Calculated properties

| Compound | Space group | System | Functional | Remark | Result |
|---|---|---|---|---|---|
| amorphous In-Ga-Zn oxide (In:Ga:Zn = 1:1:4) | - | In atom (neighbours O at 2.06, 2.15, 2.23, 2.23 and 2.39 Å; H at 1.83 Å; nearest metal Zn at 3.03 Å; 1.83 Å from the defect) at interstitial H (charge -1; as H on metal; nearest metals In at 1.8 Å, In at 2.1 Å, Zn at 2.2 Å, Zn at 2.4 Å and Zn at 3.2 Å) | HSE06 ΔSCF on r2SCAN geometries | not checked against measurements; a learned potential made the glass; usually not the lowest form at this charge; without the cell's charged background, about 0.2 eV higher per unit of positive charge | XPS chemical shift ΔE_b of the In 3d level relative to its mean in the defect-free film -0.28 eV |
| Ni2Si | Pnma | Pd migration by the vacancy mechanism, on Ni's site, paired with a vacancy of Ni, axes b < a < c | RPBE on r2SCAN geometries | the same calculation in r2SCAN missed its lab check | activation energy for diffusion with a frozen-in vacancy concentration 1.10 eV |
| arsenic vacancy near the interface between Al2O3 and In-terminated InAs(001) | - | 5.1 Å into the InAs from interface 1, the upper cation-terminated (001) face of InAs against Al2O3, site bonded to 4 In | HSE06 hybrid DFT | one site in one model; this method missed its lab check | U_eff = E(q+1) + E(q−1) − 2E(q) at q = 0 -0.20 eV; U_eff = E(q+1) + E(q−1) − 2E(q) at q = -1 0.56 eV |
| alpha-Al2O3 | R-3c | Mg on Al's site, net spin 1 μB at charge 0 and 0 μB at charge -1 | HSE06 hybrid DFT | such energies were too low in their lab check | E_em for electron capture at q = 0 (vertical, if radiative) 5.91 eV; optical ionization energy (vertical) for hole detrapping from charge 0 2.20 eV |
| (101) surface of α-cristobalite SiO2 with 4.9 Q³ silanols per nm² | - | reaction Mg-O-H* + SiH3(NiPr2) → Mg-O-SiH3* + HNiPr2 (next cycle's ligand exchange; following O-H* + MgCp2 → O-Mg(C5H5)* + CpH and then O-Mg(C5H5)* + H2O → O-Mg(OH)* + CpH; the grafted Mg is bonded to two O and one OH of the surface), in-plane supercell area of 1.63 nm² | RPBE//r2SCAN+rVV10 | not checked against measurements; the by-product is still bonded; the reference surface relaxed to a lower form; the starting fragment isn't quite the equation's; the surface rearranged as it relaxed | reaction energy ΔE_r before product desorption, referenced to the separated reactants 0.35 eV; energy cost of releasing the product molecule from the surface into the gas phase -0.95 eV |
| gaseous SiH2(PH3)⁻ | - | doublet, in loosely held pieces, anion of: dihydrido(phosphine)silicon | ωB97X-D3(BJ) | - | distance between the closest pair of silicon and hydrogen atoms 1.546 Å; Si–P interatomic distance 4.000 Å |
| inward N transport at the C54-TiSi2(131) surface terminated by both Si and Ti | - | axes a < b < c, the most weakly bound atom of an adsorbed layer of 5.4 N atoms/nm² (4 per cell), with the others left on the surface, from its most stable site up to 2.15 Å deep to that 2.15 to 4.3 Å deep | rev-vdW-DF2 + harmonic transition-state theory | not checked against measurements; metastable, as a structure with a displaced host atom lies lower | log₁₀(k/s⁻¹) at 200 °C -8.5; log₁₀(k/s⁻¹) at 300 °C -4.8; log₁₀(k/s⁻¹) at 400 °C -2.1 |
| amorphous indium zinc oxide with an atomic In:Zn ratio of 5:1 | - | In atom (bonded to 5 O; 3.93 Å from the defect) at interstitial H (charge +1; as a hydroxyl; nearest metals Zn at 2.4 Å, In at 2.7 Å, In at 2.8 Å, In at 3.0 Å and In at 3.5 Å) | LAK on r2SCAN geometries | such values missed their lab check, which had only other elements; a learned potential made the glass | C_Q(¹¹⁵In) 247 MHz |
| Rh | Fm-3m | Al_Rh-H_i pair, supercell with 108 lattice sites | PBEsol on rescaled r2SCAN geometries | not checked against measurements; only an order of magnitude, with no vibrational entropy | log10 of the equilibrium association constant K = [XY]/([X][Y]) in dilute solution at 100 °C (pair and free-solute concentrations per host atom) 1.9; log10 of the equilibrium association constant K = [XY]/([X][Y]) in dilute solution at 400 °C (pair and free-solute concentrations per host atom) 1.7 |
| added helium atom in amorphous WN | - | over-barrier hopping only, averaged over simulation cells | RPBE + harmonic transition-state theory on rescaled r2SCAN geometries and vibrations | not checked against measurements; for H in metallic glasses such barriers are mostly above the measured ones; a learned potential made the glass; may be off by several orders of magnitude | log₁₀[D(25 °C)/(m²/s)] -55.5; log₁₀[D(100 °C)/(m²/s)] -45.7; log₁₀[D(400 °C)/(m²/s)] -28.2 |
| zinc-blende GaP | F-43m | Ba on Ga's site | DD-RSH-CAM | this method missed its lab check on levels | PL FWHM (300 K, electron capture, initial charge 0) 0.31 eV |
| Nb3Al | Pm-3n | free-standing wire, 0.59 nm across and running along [100],, one 8-atom Al2Nb6 unit per period, alternative magnetic configuration with atomic moments totaling 0.26 μB, the largest 0.28 μB | r2SCAN meta-GGA | magnetic here, unlike the bulk, perhaps spuriously; functionals differ widely on its moments | ΔE per 8-atom cell with respect to the magnetic configuration with moments of up to 0.47 μB totalling 0.91 μB -0.006 eV |
| aqueous-phase scission of the silicon–germanium bond in SiH2(GeH3)-GeH3 (a molecular model for SiGe) by the F⁻ ion | - | with 2 extra explicit water molecules and 1 M etchant, via an associative route | LC-ωPBE-D3(BJ)/SMD//B3LYP-D4 | this method missed its lab check | free energy of the pre-reaction complex with respect to the isolated reactants at 25 °C 34.7 kJ mol⁻¹; Gibbs free energy of the first transition state (Si-F bond formation) relative to the separated reactants at 25 °C 61.9 kJ mol⁻¹; Gibbs energy change from the separated reactants to the first intermediate (adduct) at 25 °C 39.9 kJ mol⁻¹; Gibbs free energy change at 25 °C from the separated reactants to the second intermediate, with the bond broken and a new group bonded to the central atom 80.7 kJ mol⁻¹; free-energy change for forming the third intermediate (cleaved bond, new group at the reaction centre) from the separated reactants at 25 °C 79.6 kJ mol⁻¹; ΔG(isolated reactants → H-transfer TS4) at 25 °C 81.7 kJ mol⁻¹ |
| W(NtBu)2(NMe2)2 adsorbed on fluorinated bixbyite Y2O3(111), with 3.1 bridging F per nm² | - | coverage 0.52 per nm², intact | r2SCAN+rVV10 | - | Bader net charge on the adsorbed molecule or its fragments -0.11 e; ΔE_vac on adsorption -0.53 eV |
| glassy phosphosilicate network of composition Si32P4O74 with 0.125 P atoms per Si | - | reaction P=O + H2 → P(H)-OH of one molecule with one P=O bond, attack on P at one representative 1.45 Å double bond whose O is attached to 1 P, with P–O distances of 1.45, 1.57, 1.57 and 1.58 Å around the attacked atom | r2SCAN+rVV10 | this method missed its lab check on reaction energies; the glass is a bond-switching model | net reaction energy E_rxn (reference: molecule in vacuum and empty glass matrix, negative values favorable) 0.77 eV |
| rutile GeO2 (P42/mnm) doped with H on 1.04% of the O sites (7.5×10²⁰ cm⁻³) | - | regularly spaced neutral dopants, constrained to the pristine r2SCAN cell, no SO coupling | r2SCAN meta-GGA | the same calculation in HSE06 missed its lab check; the Fermi level is uncertain | E_F − E_V 3.281 eV; increase in the optical gap ΔE_g,opt 0.980 eV |
| gaseous AlH(NiPr2) | - | name: (diisopropylamido)hydridoaluminium | G0W0@ωB97X-D3(BJ)//ωB97X-D3(BJ) | not checked against measurements | vertical ionization energy from occupied level 7 (counted from the HOMO, degenerate levels as one) 12.0 eV; vertical ionization energy from occupied level 8 (counted from the HOMO, degenerate levels as one) 12.1 eV; vertical ionization energy from occupied level 9 (counted from the HOMO, degenerate levels as one) 12.3 eV; vertical ionization energy from occupied level 10 (counted from the HOMO, degenerate levels as one) 12.7 eV; vertical ionization energy from occupied level 11 (counted from the HOMO, degenerate levels as one) 13.7 eV; vertical ionization energy from occupied level 12 (counted from the HOMO, degenerate levels as one) 13.8 eV |
| HfSi2 | Cmcm | C49 structure, axes c < a < b, in tension along [100], other stresses relaxed | r2SCAN meta-GGA | past the first instability in r2SCAN | shortest Si–Si bond length at peak stress among bonds present in the unstrained crystal 2.41 Å; d_max(Si–Si) at peak stress over the neighbour pairs of the undeformed lattice 2.83 Å; shortest interatomic distance d(Hf–Si) at the highest stress for pairs that were neighbours before straining 2.73 Å; maximum Hf–Si bond length at peak stress (bonds as defined in the unstrained crystal) 3.13 Å |
| bare Ru(0001) | - | band of the symmetric Ru-Ti stretch of Ti bonded to two Cl and four Ru (mixed with the symmetric Ti-Cl stretch of Cl bonded to Ru and Ti; one mode per cell) at the reacting site after the step TiCl3* → TiCl2* + Cl* (earlier: TiCl4 dissociates at its bond to Cl), 1.0 nm² cell | r2SCAN+rVV10 | such values missed their lab check in r2SCAN+rVV10; the product may have lower forms | harmonic frequency 317 1/cm |
| AlN(10-10) slab with a single H adsorbed on every top-layer N and a single OH on every top-layer Al | - | band of the antisymmetric Al-N stretch of NH bonded to three Al (2 modes per cell) at the reacting site before the step O-H* + MoO2Cl2 → O-MoO2Cl* + HCl, in-plane cell area of 0.9 nm² | GGA-PBEsol | not checked against measurements; less sure, as it couples to atoms that were held; rough, from few k-points | integrated IR absorption intensity per cell, summed over both in-plane polarisations 260 km/mol |
| bare θ-TaN(0001), ending in Ta | - | ordered monolayer of the thiol C18H38S (R-SH → RS* + ½ H2, R = octadecyl), 2-molecule cell, 3.84 molecules/nm² | r2SCAN+rVV10 on rev-vdW-DF2 geometries | not checked against measurements | surface work function prior to functionalisation 5.24 eV |
| (111) face of TiN with a full O adlayer, one-third H-capped, occupying the positions of the missing next N layer | - | N atom (in C8H27HfN4; bonded to 2 C and Hf) of reacted Hf(NMe2)4 (turned into C8H27HfN4 (with H3 from the slab, on O)), coverage 0.62 × 10¹⁴ cm⁻² | r2SCAN on r2SCAN+rVV10 geometries | an idealized termination; other products may be lower; the hole is probably overscreened in this small cell; a charge-transfer final state, so the main line may lie higher | Q_Bader of N (final state, incl. core-hole charge) -1.19 e; core-hole-induced increase in the adsorbate's Bader electron count (overestimates CT) 0.70 |
| cleavage of the Ga–O bond by H2O2 (O–O bond retained) in water for the Ga(OH)F(H2O)-OGa(OH)2(H2O) cluster model of Ga2O3 | - | 3 additional explicit water molecules, 1 M etchant, pathway in which the metal first binds the incoming group | PBE0-D3(BJ)/SMD//B3LYP-D4 | this method missed its lab check; includes the metal's uptake of water; the metal may hold too few waters; forms with a further bridge, which can be much lower, were left out | Gibbs free energy of the product complex relative to the separated reactants at 25 °C 7.8 kJ mol⁻¹ |
| short-circuited Au(001)/PbZr0.5Ti0.5O3(001)/Au(001) capacitor with a tetragonal P4mm film | - | film thickness 17 cation planes ending in (Zr,Ti)O2, alloy treated as ordered, fcc Au matched to the film, single-domain model with abrupt interfaces | r2SCAN+rVV10 | not checked against measurements | algebraically smaller principal strain of the electrode made commensurate with the film (compression negative) -3.0 %; maximum in-plane principal strain applied to the electrode to match the film (positive for tension) -3.0 % |
| reaction Co(iPr-amd)2* → Co(CH3CH(CH2)NC(CH3)NCH(CH3)CH3)(iPr-amd)* + H* on Co/Si-terminated CoSi(100) precovered with 10.2 H per nm² | - | 1.56 nm² cell, iPr-amd: N,N'-diisopropylacetamidinate | rev-vdW-DF2 | this method missed its lab check on clean surfaces' barriers; close to its periodic image, so may depend on the cell's size | activation energy (E_a) relative to the adsorbed reactant state 0.77 eV |
| InGaZnO4 | P2/m | N on O's site next to a vacancy of Zn, with its cations ordered, on the O site with 2 Ga + 2 Zn neighbours at a mean 2.03 Å, net spin 0 μB at charge -1 and 1 μB at charge -2, in a metastable form at charge -1 | DD-r2SCAN + one-dimensional multiphonon theory with HSE06 coupling | one charge is never the lowest (negative U); a lower electronic state was found; near or past the s-wave limit, so it only shows fast capture; such values missed their lab check badly, and real capture can be far faster | direct multiphonon hole capture cross-section at 300 K, charge state -2 6.5e-14 cm² |
| the reaction CH3C(CH2)NH2* → CH3C(CH)NH2* + H* on Co/Si-terminated CoSi2(110) | - | - | harmonic transition-state theory on RPBE//rev-vdW-DF2 | - | log10 of the forward rate constant in s⁻¹ at 200 °C 0.1; log10 of the forward rate constant in s⁻¹ at 300 °C 2.3; log10 of the forward rate constant in s⁻¹ at 400 °C 3.9; lg(k_rev/s⁻¹) at 300 °C, site-normalised, unit coverages 3.9; reactive sticking coefficient at 300 °C (log10) -11.4 |
| Si3N4(0001) (β phase, OH coverage: 6.0 nm⁻², NH coverage: 6.0 nm⁻²) | - | one impact of a neutral 25 eV Ar atom, normal impact, aimed 0.1 Å from the top Si atom, perpendicular distances of the path 0.96 Å to O 1.2 Å above the top and 1.84 Å to H 1.1 Å above the top, slab temperature 0 K, depth zero at the host's highest atom, positive into the slab, negative above | r2SCAN molecular dynamics | one trajectory, not a mean | instantaneous separation r between the projectile and its nearest neighbour at 38.8 fs 1.81 Å; instantaneous separation r between the projectile and its nearest neighbour at 61.3 fs 1.97 Å; instantaneous separation r between the projectile and its nearest neighbour at 79.3 fs 1.70 Å; instantaneous separation r between the projectile and its nearest neighbour at 94.2 fs 1.94 Å; instantaneous separation r between the projectile and its nearest neighbour at 107.4 fs 2.02 Å; instantaneous separation r between the projectile and its nearest neighbour at 120.9 fs 2.89 Å |
| adsorbed MoBr4 + adsorbed H → adsorbed MoBr3 + adsorbed HBr on Si-terminated Mo5Si3(110) | - | - | optB88-vdW//rev-vdW-DF2 | this method puts whole depositions too far uphill | reaction energy with each species adsorbed separately -0.08 eV |
| 4H-SiC(0001), with one OH on each top Si atom | - | ordered monolayer of the aminosilane C14H16F17NSi (O-H* + R-SiMe2(NMe2) → O-SiMe2R* + HNMe2, R = 1H,1H,2H,2H-perfluorodecyl), 2.04 molecules per nm², 1 per cell | rev-vdW-DF2 | on the hexagonally stacked one of this polytype's two terraces; the reference surface relaxed to a lower form | N_gauche in the tails 0 per cell; mean count of surface attachment bonds 1 per molecule; bond distance between the adsorbate Si and the surface O 1.67 Å |
| GaN | - | interstitial fluorine complexed with lithium on the gallium site, net magnetization 1 μB (q = -2), 0 μB (q = -3) | HISS | the pair isn't bound at some charges; such values missed their lab check | E_em for electron capture at q = -2 (vertical, if radiative) 0.15 eV; vertical photoionization energy for electron emission from charge state -3 2.34 eV; E_em for hole capture at q = -3 (vertical, if radiative) 1.72 eV; optical ionization energy (vertical) for hole detrapping from charge -2 3.91 eV |
| amorphous In-Ga-Zn-O (In:Ga:Zn = 1:2:1) | - | O atom (bonded to 2 Ga and 1 Zn; 3.09 Å from the defect) at interstitial H (charge -1; as a hydroxyl; nearest metals Ga at 2.5 Å, Ga at 2.5 Å, Ga at 2.8 Å, In at 2.8 Å and In at 3.0 Å) | r2SCAN meta-GGA | not checked against measurements; a learned potential made the glass; it may ionize in a larger cell; metals trap two of the electrons, and in HSE06 such forms are almost never as stable as charge +1; includes a lasting rearrangement of the glass; without the cell's charged background, about 0.2 eV higher per unit of positive charge; with the core hole its sign may differ | initial-state O 1s binding energy relative to the average for oxygen in the defect-free film -0.27 eV; ΔE_B(O 1s, initial state) with respect to the same site in the defect-free cell 0.17 eV |